Calculated properties

We ran r2SCAN on a (10-11)-oriented Ga2Sm surface (space group P6/mmm) and found that its surface energy per unit area is 1.13 J m⁻².
When a (11-2)-oriented BiTeSe4 surface (space group P2/m) is calculated with r2SCAN+rVV10 (remark: perhaps lowered by a distortion), the surface energy per unit area is 0.25 J m⁻².
When a (301)-oriented CrTa2B2 surface (space group P4/mbm) (spin polarisation off) is calculated with r2SCAN, the surface energy per unit area is 3.89 J m⁻².
When the (100) surface of Cs3AsS4 (space group I-43m) is calculated with r2SCAN (remark: perhaps lowered by a distortion), the surface energy per unit area is 0.22 J m⁻².
We ran r2SCAN on a (121)-oriented Ni7Ge4 surface (space group Imm2) (spin polarisation off) and found that its surface energy per unit area is 1.60 J m⁻².
When a (100)-oriented Mo2Ba3O8 surface (space group C2/c) is calculated with r2SCAN, the surface energy per unit area is 0.57 J m⁻².
We ran r2SCAN+rVV10 on a (11-1)-oriented HgAgSbSe2 surface (space group P2_1/m) (remark: perhaps lowered by a distortion) and found that its surface energy per unit area is 0.30 J m⁻².
When a (311)-oriented C15b Ni5Hf surface is calculated with r2SCAN, the surface energy per unit area is 2.45 J m⁻².
When a (221)-oriented WThB4 surface (space group Cmmm) is calculated with r2SCAN, the surface energy per unit area is 2.34 J m⁻².
We ran r2SCAN on a (001)-oriented In2HgTe2 surface (space group P2_1/m) and found that its surface energy per unit area is 0.22 J m⁻².
We ran r2SCAN on the (010) surface of Sc2Pt (space group Pnma) and found that its surface energy per unit area is 1.47 J m⁻².
When the (100) surface of Ca2MnO4 (space group I4/mmm) is calculated with r2SCAN, the surface energy per unit area is 1.25 J m⁻².
When a (010)-oriented phosphorus surface (space group C2/m) is calculated with r2SCAN+D4, the surface energy per unit area is 0.12 J m⁻².
We ran r2SCAN on the (111) surface of LaPdPtGa2 (space group P4/nmm) (remark: perhaps lowered by a distortion) and found that its surface energy per unit area is 1.25 J m⁻².
When a (10-14)-oriented Cd3Cu2P10 surface (space group R3m) is calculated with r2SCAN (remark: may be polar), the surface energy per unit area is 0.71 J m⁻².
When a (100)-oriented CdHg2Se2S surface (space group Cmc2_1) is calculated with r2SCAN+rVV10, the surface energy per unit area is 0.28 J m⁻².
We ran r2SCAN on the (02-1) surface of MgCl6 (space group P-1) and found that its surface energy per unit area is 0.08 J m⁻².
When a (131)-oriented Zr2S3 surface (space group C2/m) is calculated with r2SCAN, the surface energy per unit area is 0.61 J m⁻².
When a (001)-oriented Fe5Ge surface (space group P4/mmm) is calculated with r2SCAN, the surface energy per unit area is 1.46 J m⁻².
We ran r2SCAN+rVV10 on the (111) surface of FePt5 (space group Cmmm) and found that its surface energy per unit area is 2.47 J m⁻².
We ran r2SCAN on a (110)-oriented La2B4O9 surface (space group P-1) and found that its surface energy per unit area is 0.80 J m⁻².
When the (11-23) surface of Zr2NiAl3 (space group R-3m) (no spin) is calculated with PBEsol, the surface energy per unit area is 1.96 J m⁻².
We ran r2SCAN on a (0001)-oriented O3-VNaO2 surface and found that its surface energy per unit area is 1.14 J m⁻².
When a (100)-oriented B2 ZnTi surface (space group Pm-3m) is calculated with r2SCAN, the surface energy per unit area is 2.20 J m⁻².